Computed values

[G₀W₀@r2SCAN + r2SCAN+rVV10 relaxation energies] 2H-MoS2 in P63/mmc, Bi on Mo's site (remark: spin-orbit coupling matters here, and is left out; a charge may not be stable; a doubtful quasiparticle; not converged with the cell's size; not checked against measurements): (3-/2-) thermodynamic transition level above the valence band edge = 1.59 eV